With DFT (PBE), we obtain for a neutral N vacancy ($\mathrm{V_{N}}$) (next to 4 Ga) in InGa$_3$N$_2$As$_2$ in No. 38 (simulation box of 32 atoms) (remark: doubtful: the average over energy may be far from the value at the Fermi level itself, and can even change the other way) a D(E) averaged from about 0.4 eV below to about 0.4 eV above E$_F$ of 0.184 states/eV per atom.
With DFT (PBEsol), we obtain for a neutral Mo vacancy ($\mathrm{V_{Mo}}$) in Cr3Si-type Mo$_3$Si (in the molybdenum-rich limit, using a cell of 32 atoms) an E$_f$ of 2.48 eV.
Calculations on Be$_4$Zn$_6$Se$_3$STe$_6$ in No. 6 with revPBE yield a m$_h$* (harmonic average over directions) of 0.290 mₑ.
Calculations on BN in No. 42 with DFT-LDA yield a m$_h$* (harmonic average over directions) of 0.910 mₑ.
With DFT (PBEsol), we obtain for a thin (10$\bar{1}$0)-oriented layer of ZrN (~8 Å thick, outermost N replaced by P) an average distance from each atom to its closest neighbor of 2.316 Å, a thickness excluding van der Waals radii of 8.409 Å and a shortest interatomic distance between a substituted site and the remainder of the film of 2.597 Å.
With DFT (PBEsol), we obtain for Ge substituting for Si (14-fold site) in Fe2Co6NiSi3 in P-3m1 (16.7% Ge) a D(E) averaged from about 0.4 eV below to about 0.4 eV above E$_F$ of 0.861 states/eV per atom, a spin polarization near the Fermi level of -44.16 %, a net magnetic moment of the simulation cell (spin only) of 24.72 μB and a maximum atom-resolved spin moment of 2.742 μB.
With PBE0@PBE, we obtain for Ge4Si3 in Cm a calculated largest spacing between adjacent energy levels near the Fermi level of 1.567 eV and a calculated ε(lowest unoccupied) − ε(highest occupied) of 1.567 eV.
Calculations on W substituting for Ti ($\mathrm{W_{Ti}}$) in SiTiN$_2$ in No. 166 (1/7 substitution) with DFT (PBE) yield a ΔE$_{sub}$ of 3.10 eV.
Calculations on a sheet of MoSeTe in Cm (1 layer) with r2SCAN+rVV10 yield a cleaving energy of 0.40 J/m².
With WC, we obtain for Te substituting for I ($\mathrm{Te_{I}}$) in KI in No. 71 (25% Te-doped, under -2.25% (110) epitaxial strain) a net magnetic moment of the simulation cell (spin only) of 1 μB and a maximum atom-resolved spin moment of 0.914 μB.
Calculations on SnSi3O8 in Cmmm with DFT (PBEsol) yield a calculated largest spacing between adjacent energy levels near the Fermi level of 3.326 eV and a calculated ε(lowest unoccupied) − ε(highest occupied) of 3.326 eV.
With r2SCAN meta-GGA, we obtain for Al$_3$GaN$_4$ in No. 215 an average volume per atom of 10.7 Å³ per atom.
With PET-OMat-S (machine-learned potential), we obtain for K$_4$NiPdAs$_4$ in No. 12 an average volume per atom of 28.3 Å³ per atom.
Calculations on a (11$\bar{2}$0)-oriented surface of TiCrC$_2$ in No. 166 (film 4.4 angstroms in thickness) with DFT (PBEsol) (remark: doubtful) yield a specific surface energy of 3.24 J/m².
Calculations on Te substituting for As ($\mathrm{Te_{As}}$) in K$_2$Mg$_2$SbAs in No. 15 (1/4 substitution) with DFT (PBEsol) (remark: doubtful) yield a ΔE$_{sub}$ of 0.36 eV.
With HSE06@PBE, we obtain for ZrPtS$_4$ in No. 10 a calculated bandgap of 1.37 eV.
Calculations on a (11$\bar{2}$0)-oriented surface of AuGaTe$_2$ in No. 156 (film 4.4 angstroms in thickness) with DFT-LDA yield an ionization energy of 5.54 eV.
With DFT (PBE), we obtain for a (101)-oriented surface of argutite (GeO$_2$) (film 12.1 angstroms in thickness) (remark: doubtful: it includes the strain energy of another functional's geometry) a specific surface energy of 1.50 J/m².
Calculations on a neutral S interstitial ($\mathrm{S_{i}}$) in molybdenite (MoS$_2$) in No. 194 (simulation box of 24 atoms) with PBE+D3(BJ) (remark: doubtful: the cells may differ in a second way, such as a distortion that only some of them made, so their differences needn't come from the stated change) yield a maximum atomic displacement in the host lattice of 0.959 Å.
Calculations on the (0001) surface of Ni2In3 in P-3m1 (21.1 Å film) with DFT (PBEsol) yield an average distance from each atom to its closest neighbor of 2.618 Å, a slab thickness between the outermost nuclei of 19.53 Å and a minimum nearest-neighbour distance of 2.596 Å.
Calculations on Ga substituting for Ge ($\mathrm{Ga_{Ge}}$) (site 2 of 3) in Ge$_3$Si$_3$N$_8$ in No. 6 (1/6 substitution) with r2SCAN meta-GGA (remark: doubtful: the moment doesn't fit the electron count, so bands are partly filled on this k-mesh) yield a calculated largest spacing between adjacent energy levels near the Fermi level of 3.504 eV and a calculated ε(lowest unoccupied) − ε(highest occupied) of 0.000 eV.
Calculations on Sn substituting for vanadium ($\mathrm{Sn_{V}}$) in VAlO$_3$ in No. 161 (1/8 substitution) with DFT (PBE) (remark: doubtful) yield a D(E) averaged from about 0.4 eV below to about 0.4 eV above E$_F$ of 0.469 states/eV per atom and a spin polarization near the Fermi level of 99.99 %.
With DFT (PBEsol), we obtain for Ti2Pt2SiGe in P-4m2 a frequency of the highest optical mode at Γ in the computed cell of 355.8 cm-1 and a ΔH$_{mix}$ relative to TiPtGe (F$\bar{4}$3m) and TiPtSi (F$\bar{4}$3m) of -1.233 meV/atom.
Calculations on vanadium substituting for Hf in Hf$_2$Au in No. 139 (biaxial ε$_∥$ = -0.75% on (001), doping level 1/18) with DFT (PBE) (remark: doubtful: it includes the strain energy of another functional's geometry) yield a ΔE$_{sub}$ of 1.24 eV.
With rSCAN, we obtain for Ti$_3$TaNbRu$_5$ in No. 6 (remark: doubtful: it includes the strain energy of another functional's geometry) a ΔH$_{mix}$ relative to Ti$_3$Nb$_2$Ru$_5$ (P2/m) and Ti$_3$Ta$_2$Ru$_5$ (P2/m) of 0.045 meV/atom.
With optB86b-vdW, we obtain for Si substituting for Ga ($\mathrm{Si_{Ga}}$) (site 2 of 2) in In$_3$Ga$_2$Al$_3$N$_8$ in No. 156 (1/6 substitution) (remark: doubtful: it includes the strain energy of another functional's geometry) a ΔE$_{sub}$ of -0.43 eV.
Calculations on a (11$\bar{2}$0)-oriented surface of TlInS$_2$-II in No. 166 (film 3.8 angstroms in thickness) with DFT (PBEsol) yield a calculated bandgap of 1.65 eV. In experiments on bulk TlInS2 (C2/c), the band gap is 2.2 eV (indirect).
With PET-OMat-S (machine-learned potential), we obtain for Ge substituting for Si ($\mathrm{Ge_{Si}}$) in tr3-CaSi$_2$ (biaxial ε$_∥$ = -1.2% on (0001), doping level 1/32) a ΔE$_{sub}$ of -0.06 eV.
With DFT (PBEsol), we obtain for a (110)-oriented surface of Hf$_2$MnCo in No. 123 (film 6.6 angstroms in thickness) (remark: doubtful) a work function φ of 4.34 eV.
Calculations on MnFe$_3$ in No. 187 with DFT (PBEsol) yield a formation energy from the elements of -0.04 eV/atom.
Calculations on a (11$\bar{2}$0)-oriented surface of NaCuAs in No. 194 (film 6.1 angstroms in thickness) with r2SCAN meta-GGA (remark: doubtful: it includes the strain energy of another functional's geometry) yield a specific surface energy of 0.88 J/m².
With EAM (force field), we obtain for the (10-10) surface of hcp Ru in P63/mmc (11.7 Å film) a specific surface energy of 2.93 J/m².